First-principles data

With r2SCAN, we obtain for MgBeH2F2 (C2) a maximum phonon frequency at Γ (simulation cell) of 1872 cm-1.
Calculations on Li2ScBO4 (I-4) with PBEsol (remark: doubtful) yield a harmonic average of the effective mass of holes over crystal directions of 3.504 m0.
Calculations on Zr3S3Se2Te (P3m1) (-2.4% biaxial strain in the (0001) plane, other dimensions held) with r²SCAN+D3(BJ) yield a mean nearest-neighbor separation of 2.623 angstrom, a shortest Se–neighbor distance in the first coordination shell of 2.637 angstrom and a maximum first-shell bond length around selenium of 2.680 angstrom.
With LDA, we obtain for InAl3NSb3 (R3m) a DOS near EF (about ±0.2 eV) of 0.342 states/eV per atom.
With PET-OMat-S (machine-learned potential), we obtain for CaRh2GaSi (I4mm) (at 10 GPa) a volume per atom of 16 Å^3/atom.
Calculations on ordered CdTe0.25S0.75 (P-43m) with r2SCAN yield an E_f of -0.7 eV atom⁻¹.
With PET-OMat-S (machine-learned potential), we obtain for SrLaO4 (Cm) a lowest optical-branch frequency at the BZ center (negative for an imaginary mode) of 98.16 cm-1.
With HSE12, we obtain for Ca2ZnNSb (P4/mmm) a theoretical energy band gap of 0.0 eV.